{"formula": "Pb2PdCl6", "sg": "P21/c", "case": "holes", "xc": "HSE06 + SOC", "thermopower at 600 K for a doping level of 1e+18 cm⁻³ [uV/K]": 721, "thermopower at 600 K for a doping level of 1e+19 cm⁻³ [uV/K]": 522, "thermopower at 600 K for a doping level of 1e+20 cm⁻³ [uV/K]": 325, "thermopower at 600 K for a doping level of 1e+21 cm⁻³ [uV/K]": 133}
{"formula": "Ag5InF8", "sg": "#12", "case": "conduction electrons", "xc": "HSE06 + SOC", "thermopower at 600 K for a doping level of 1e+18 cm⁻³ [uV/K]": -492, "thermopower at 600 K for a doping level of 1e+19 cm⁻³ [uV/K]": -296, "thermopower at 600 K for a doping level of 1e+20 cm⁻³ [uV/K]": -123}
{"formula": "YInF6", "sg": "#225", "case": "conduction electrons", "xc": "HSE06 + SOC", "thermopower at 600 K for a doping level of 1e+18 cm⁻³ [uV/K]": -528, "thermopower at 600 K for a doping level of 1e+19 cm⁻³ [uV/K]": -331, "thermopower at 600 K for a doping level of 1e+20 cm⁻³ [uV/K]": -150, "thermopower at 600 K for a doping level of 1e+21 cm⁻³ [uV/K]": -41}
{"formula": "Zr2FePtSb2", "sg": "#122", "case": "conduction electrons", "xc": "HSE06 + SOC", "thermopower at 600 K for a doping level of 1e+18 cm⁻³ [uV/K]": -745, "thermopower at 600 K for a doping level of 1e+19 cm⁻³ [uV/K]": -547, "thermopower at 600 K for a doping level of 1e+20 cm⁻³ [uV/K]": -351, "thermopower at 600 K for a doping level of 1e+21 cm⁻³ [uV/K]": -172}
{"formula": "La2N2S", "sg": "C2/c", "case": "electrons", "xc": "HSE06 + SOC", "thermopower at 600 K for a doping level of 1e+18 cm⁻³ [uV/K]": -679, "thermopower at 600 K for a doping level of 1e+19 cm⁻³ [uV/K]": -482, "thermopower at 600 K for a doping level of 1e+20 cm⁻³ [uV/K]": -295, "thermopower at 600 K for a doping level of 1e+21 cm⁻³ [uV/K]": -131}
{"formula": "Ca2MgMoO6", "sg": "#14", "case": "conduction electrons", "xc": "r2SCAN + SOC", "thermopower at 600 K for a doping level of 1e+18 cm⁻³ [uV/K]": -758, "thermopower at 600 K for a doping level of 1e+19 cm⁻³ [uV/K]": -559, "thermopower at 600 K for a doping level of 1e+20 cm⁻³ [uV/K]": -364, "thermopower at 600 K for a doping level of 1e+21 cm⁻³ [uV/K]": -183}
{"formula": "BaCl2·H2O", "sg": "#62", "case": "p-type carriers", "xc": "HSE06 + SOC", "thermopower at 600 K for a doping level of 1e+18 cm⁻³ [uV/K]": 708, "thermopower at 600 K for a doping level of 1e+19 cm⁻³ [uV/K]": 510, "thermopower at 600 K for a doping level of 1e+20 cm⁻³ [uV/K]": 315, "thermopower at 600 K for a doping level of 1e+21 cm⁻³ [uV/K]": 144}
{"formula": "SrZnO2", "sg": "#62", "case": "conduction electrons", "xc": "HSE06 + SOC", "thermopower at 600 K for a doping level of 1e+18 cm⁻³ [uV/K]": -446, "thermopower at 600 K for a doping level of 1e+19 cm⁻³ [uV/K]": -253, "thermopower at 600 K for a doping level of 1e+20 cm⁻³ [uV/K]": -94}
{"formula": "Cu2ZrSeS2", "sg": "#12", "case": "conduction electrons", "xc": "r2SCAN + SOC", "remark": "The undoped crystal's own electrons and holes change the coefficient by 10 μV/K or more up to 10¹⁸ per cm³ at 600 K and up to 10¹⁹ at 900 K, and the second set's often at heavier doping and lower temperature too. Those values hang on the gap, and on giving electrons and holes the same relaxation time. r2SCAN usually makes a gap too narrow. HSE06 gives these bands a gap of 1.23 eV", "thermopower at 600 K for a doping level of 1e+18 cm⁻³ [uV/K]": -579, "thermopower at 600 K for a doping level of 1e+19 cm⁻³ [uV/K]": -400, "thermopower at 600 K for a doping level of 1e+20 cm⁻³ [uV/K]": -212, "thermopower at 600 K for a doping level of 1e+21 cm⁻³ [uV/K]": -42}
{"formula": "CaLa2S2F4", "sg": "#139", "case": "conduction electrons", "xc": "r2SCAN + SOC", "thermopower at 600 K for a doping level of 1e+18 cm⁻³ [uV/K]": -542, "thermopower at 600 K for a doping level of 1e+19 cm⁻³ [uV/K]": -345, "thermopower at 600 K for a doping level of 1e+20 cm⁻³ [uV/K]": -158}
{"formula": "In2SiTe", "sg": "I-42d", "case": "electrons", "xc": "r2SCAN + SOC", "remark": "The undoped crystal's own electrons and holes change the coefficient by 10 μV/K or more up to 10¹⁸ per cm³ at 900 K, and the second set's often at heavier doping and lower temperature too. Those values hang on the gap, and on giving electrons and holes the same relaxation time. r2SCAN usually makes a gap too narrow. HSE06 gives these bands a gap of 0.98 eV", "thermopower at 600 K for a doping level of 1e+18 cm⁻³ [uV/K]": -279, "thermopower at 600 K for a doping level of 1e+19 cm⁻³ [uV/K]": -168, "thermopower at 600 K for a doping level of 1e+20 cm⁻³ [uV/K]": -147}
{"formula": "BaMg2Pb2", "sg": "#129", "case": "conduction electrons", "xc": "HSE06 + SOC", "thermopower at 600 K for a doping level of 1e+18 cm⁻³ [uV/K]": -38, "thermopower at 600 K for a doping level of 1e+19 cm⁻³ [uV/K]": -37, "thermopower at 600 K for a doping level of 1e+20 cm⁻³ [uV/K]": -33, "thermopower at 600 K for a doping level of 1e+21 cm⁻³ [uV/K]": -9}
{"formula": "HgCd2SeS2", "sg": "#36", "case": "p-type carriers", "xc": "r2SCAN + SOC", "remark": "The undoped crystal's own electrons and holes change the coefficient by 10 μV/K or more up to 10¹⁸ per cm³ at 900 K, and the second set's often at heavier doping and lower temperature too. Those values hang on the gap, and on giving electrons and holes the same relaxation time. r2SCAN usually makes a gap too narrow. HSE06 gives these bands a gap of 1.34 eV", "thermopower at 600 K for a doping level of 1e+18 cm⁻³ [uV/K]": 648, "thermopower at 600 K for a doping level of 1e+19 cm⁻³ [uV/K]": 452, "thermopower at 600 K for a doping level of 1e+20 cm⁻³ [uV/K]": 262, "thermopower at 600 K for a doping level of 1e+21 cm⁻³ [uV/K]": 110}
{"formula": "SrNiF6", "sg": "R-3m", "case": "holes", "xc": "r2SCAN+U + SOC", "thermopower at 600 K for a doping level of 1e+18 cm⁻³ [uV/K]": 779, "thermopower at 600 K for a doping level of 1e+19 cm⁻³ [uV/K]": 581, "thermopower at 600 K for a doping level of 1e+20 cm⁻³ [uV/K]": 384, "thermopower at 600 K for a doping level of 1e+21 cm⁻³ [uV/K]": 200}
{"formula": "CuHg2AlSe4", "sg": "#82", "case": "p-type carriers", "xc": "HSE06 + SOC", "thermopower at 600 K for a doping level of 1e+18 cm⁻³ [uV/K]": 631, "thermopower at 600 K for a doping level of 1e+19 cm⁻³ [uV/K]": 434, "thermopower at 600 K for a doping level of 1e+20 cm⁻³ [uV/K]": 248, "thermopower at 600 K for a doping level of 1e+21 cm⁻³ [uV/K]": 111}
{"formula": "Sr6CaZr(BO3)6", "sg": "R-3", "case": "holes", "xc": "r2SCAN + SOC", "remark": "The holes are so heavy that they may hop rather than move in bands, which the calculation assumes", "thermopower at 600 K for a doping level of 1e+18 cm⁻³ [uV/K]": 812, "thermopower at 600 K for a doping level of 1e+19 cm⁻³ [uV/K]": 614, "thermopower at 600 K for a doping level of 1e+20 cm⁻³ [uV/K]": 415, "thermopower at 600 K for a doping level of 1e+21 cm⁻³ [uV/K]": 216}
{"formula": "delafossite CuScO2", "sg": "#166", "case": "p-type carriers", "xc": "r2SCAN + SOC", "thermopower at 600 K for a doping level of 1e+18 cm⁻³ [uV/K]": 854, "thermopower at 600 K for a doping level of 1e+19 cm⁻³ [uV/K]": 655, "thermopower at 600 K for a doping level of 1e+20 cm⁻³ [uV/K]": 457, "thermopower at 600 K for a doping level of 1e+21 cm⁻³ [uV/K]": 258}
{"formula": "MgGaAlTe3Se", "sg": "P1", "case": "electrons", "xc": "HSE06 + SOC", "thermopower at 600 K for a doping level of 1e+18 cm⁻³ [uV/K]": -504, "thermopower at 600 K for a doping level of 1e+19 cm⁻³ [uV/K]": -311, "thermopower at 600 K for a doping level of 1e+20 cm⁻³ [uV/K]": -151, "thermopower at 600 K for a doping level of 1e+21 cm⁻³ [uV/K]": -61}
{"formula": "TlBS3", "sg": "#14", "case": "conduction electrons", "xc": "r2SCAN + SOC", "thermopower at 600 K for a doping level of 1e+18 cm⁻³ [uV/K]": -629, "thermopower at 600 K for a doping level of 1e+19 cm⁻³ [uV/K]": -431, "thermopower at 600 K for a doping level of 1e+20 cm⁻³ [uV/K]": -242, "thermopower at 600 K for a doping level of 1e+21 cm⁻³ [uV/K]": -91}
{"formula": "Cu2B2SeS3", "sg": "C2", "case": "electrons", "xc": "r2SCAN + SOC", "thermopower at 600 K for a doping level of 1e+18 cm⁻³ [uV/K]": -521, "thermopower at 600 K for a doping level of 1e+19 cm⁻³ [uV/K]": -328, "thermopower at 600 K for a doping level of 1e+20 cm⁻³ [uV/K]": -170, "thermopower at 600 K for a doping level of 1e+21 cm⁻³ [uV/K]": -70}
{"formula": "CdZnSn2As4", "sg": "#82", "case": "p-type carriers", "xc": "HSE06 + SOC", "thermopower at 600 K for a doping level of 1e+18 cm⁻³ [uV/K]": 506, "thermopower at 600 K for a doping level of 1e+19 cm⁻³ [uV/K]": 351, "thermopower at 600 K for a doping level of 1e+20 cm⁻³ [uV/K]": 178, "thermopower at 600 K for a doping level of 1e+21 cm⁻³ [uV/K]": 74}
{"formula": "SrZnPF", "sg": "P4/nmm", "case": "holes", "xc": "r2SCAN + SOC", "remark": "The undoped crystal's own electrons and holes change the coefficient by 10 μV/K or more up to 10¹⁸ per cm³ at 900 K, and the second set's often at heavier doping and lower temperature too. Those values hang on the gap, and on giving electrons and holes the same relaxation time. r2SCAN usually makes a gap too narrow. HSE06 gives these bands a gap of 1.69 eV", "thermopower at 600 K for a doping level of 1e+18 cm⁻³ [uV/K]": 688, "thermopower at 600 K for a doping level of 1e+19 cm⁻³ [uV/K]": 490, "thermopower at 600 K for a doping level of 1e+20 cm⁻³ [uV/K]": 292, "thermopower at 600 K for a doping level of 1e+21 cm⁻³ [uV/K]": 97}
{"formula": "La3Au3Sb4", "sg": "I-43d", "case": "electrons", "xc": "HSE06 + SOC", "thermopower at 600 K for a doping level of 1e+18 cm⁻³ [uV/K]": -508, "thermopower at 600 K for a doping level of 1e+19 cm⁻³ [uV/K]": -316, "thermopower at 600 K for a doping level of 1e+20 cm⁻³ [uV/K]": -162, "thermopower at 600 K for a doping level of 1e+21 cm⁻³ [uV/K]": -64}
{"formula": "La2YScO6", "sg": "#14", "case": "p-type carriers", "xc": "r2SCAN + SOC", "thermopower at 600 K for a doping level of 1e+18 cm⁻³ [uV/K]": 805, "thermopower at 600 K for a doping level of 1e+19 cm⁻³ [uV/K]": 606, "thermopower at 600 K for a doping level of 1e+20 cm⁻³ [uV/K]": 408, "thermopower at 600 K for a doping level of 1e+21 cm⁻³ [uV/K]": 213}
{"formula": "Na2GeO3", "sg": "#36", "case": "p-type carriers", "xc": "r2SCAN + SOC", "thermopower at 600 K for a doping level of 1e+18 cm⁻³ [uV/K]": 826, "thermopower at 600 K for a doping level of 1e+19 cm⁻³ [uV/K]": 628, "thermopower at 600 K for a doping level of 1e+20 cm⁻³ [uV/K]": 430, "thermopower at 600 K for a doping level of 1e+21 cm⁻³ [uV/K]": 232}
{"formula": "spinel CdAl2S4", "case": "conduction electrons", "xc": "HSE06 + SOC", "thermopower at 600 K for a doping level of 1e+18 cm⁻³ [uV/K]": -576, "thermopower at 600 K for a doping level of 1e+19 cm⁻³ [uV/K]": -380, "thermopower at 600 K for a doping level of 1e+20 cm⁻³ [uV/K]": -196, "thermopower at 600 K for a doping level of 1e+21 cm⁻³ [uV/K]": -67}
{"formula": "cubic BaZrO3", "sg": "#221", "case": "p-type carriers", "xc": "r2SCAN + SOC", "thermopower at 600 K for a doping level of 1e+18 cm⁻³ [uV/K]": 818, "thermopower at 600 K for a doping level of 1e+19 cm⁻³ [uV/K]": 620, "thermopower at 600 K for a doping level of 1e+20 cm⁻³ [uV/K]": 422, "thermopower at 600 K for a doping level of 1e+21 cm⁻³ [uV/K]": 226}
{"formula": "Li7Sn2", "sg": "#65", "case": "conduction electrons", "xc": "HSE06 + SOC", "thermopower at 600 K for a doping level of 1e+18 cm⁻³ [uV/K]": -11, "thermopower at 600 K for a doping level of 1e+19 cm⁻³ [uV/K]": -11, "thermopower at 600 K for a doping level of 1e+20 cm⁻³ [uV/K]": -11, "thermopower at 600 K for a doping level of 1e+21 cm⁻³ [uV/K]": -7}
{"formula": "BiRuSe", "sg": "#14", "case": "p-type carriers", "xc": "HSE06 + SOC", "thermopower at 600 K for a doping level of 1e+18 cm⁻³ [uV/K]": 634, "thermopower at 600 K for a doping level of 1e+19 cm⁻³ [uV/K]": 440, "thermopower at 600 K for a doping level of 1e+20 cm⁻³ [uV/K]": 254, "thermopower at 600 K for a doping level of 1e+21 cm⁻³ [uV/K]": 106}
{"formula": "Ca2SnO4", "sg": "#64", "case": "p-type carriers", "xc": "r2SCAN + SOC", "thermopower at 600 K for a doping level of 1e+18 cm⁻³ [uV/K]": 859, "thermopower at 600 K for a doping level of 1e+19 cm⁻³ [uV/K]": 660, "thermopower at 600 K for a doping level of 1e+20 cm⁻³ [uV/K]": 462, "thermopower at 600 K for a doping level of 1e+21 cm⁻³ [uV/K]": 266}
{"formula": "CuGa2AsSe2", "sg": "I-4m2", "case": "holes", "xc": "r2SCAN + SOC", "remark": "The undoped crystal's own electrons and holes change the coefficient by 10 μV/K or more up to 10¹⁸ per cm³ at 300 K, up to 10¹⁹ at 600 K and up to 10²⁰ at 900 K, and the second set's often at heavier doping and lower temperature too. Those values, of which some even have their sign reversed, hang on the gap, and on giving electrons and holes the same relaxation time. r2SCAN usually makes a gap too narrow. HSE06 gives these bands a gap of 0.82 eV", "thermopower at 600 K for a doping level of 1e+18 cm⁻³ [uV/K]": -80, "thermopower at 600 K for a doping level of 1e+19 cm⁻³ [uV/K]": 260, "thermopower at 600 K for a doping level of 1e+20 cm⁻³ [uV/K]": 250, "thermopower at 600 K for a doping level of 1e+21 cm⁻³ [uV/K]": 111}
{"formula": "C6H6CuN5", "sg": "Pmmn", "case": "holes", "xc": "r2SCAN + SOC", "thermopower at 600 K for a doping level of 1e+18 cm⁻³ [uV/K]": 778, "thermopower at 600 K for a doping level of 1e+19 cm⁻³ [uV/K]": 580, "thermopower at 600 K for a doping level of 1e+20 cm⁻³ [uV/K]": 381, "thermopower at 600 K for a doping level of 1e+21 cm⁻³ [uV/K]": 179}